Calculated properties

CoCu3 [Pm-3m] by MN15-L -> total magnetic moment per atom 0.47 Bohr magnetons per atom
AsSbZn [P3m1], (0001) in-plane biaxial strain of -3% by r²SCAN -> perpendicular strain ε⊥ along the (0001) normal 2.869 %